Calculated properties

Crystal, System, Theory, Remark, "Transition-state energy relative to that on the clean surface, both referenced to the gas phase [eV]"
reaction Rh(acac)(cod)* → Rh(CH3C(O)CHC(CH2)O)(cod)* + H* on Rh(211) precovered with 7.9 O per nm², "1.78 nm² cell, acac: acetylacetonate, cod: 1,5-cyclooctadiene", optB88-vdW//rev-vdW-DF2, the same calculation in rev-vdW-DF2 missed its lab check on clean surfaces' barriers; the clean surface was searched harder than the layer; it binds differently on the clean surface, 2.42